First-principles data

| Formula | System | Functional | Remark | Initial-state Se 3d core-level binding energy shift relative to the pristine crystal for an atom 2.2 Å from the defect center [eV] | Initial-state Se 3d core-level shift (CLS) in binding energy vs. pristine bulk, mean over 2 atoms 3.1 Å from the defect centre [eV] | Initial-state Zn 2p core-level shift (CLS) in binding energy vs. pristine bulk, mean over 2 atoms 3.4 Å from the defect centre [eV] | Initial-state Se 3d core-level shift (CLS) in binding energy vs. pristine bulk, mean over 2 atoms 3.4 Å from the defect centre [eV] | Initial-state Se 3d core-level binding energy shift relative to the pristine crystal for an atom 3.7 Å from the defect center [eV] | Initial-state Se 3d core-level binding energy shift relative to the pristine crystal for an atom 4.0 Å from the defect center [eV] |
|---|---|---|---|---|---|---|---|---|---|
| ZnSe | defect pair of an aluminum dopant on a zinc site and an indium dopant on a zinc site, charge 0 | r2SCAN | such values missed their lab check, which had only other elements | -0.39 | -0.17 | 0.07 | 0.25 | -0.42 | 0.07 |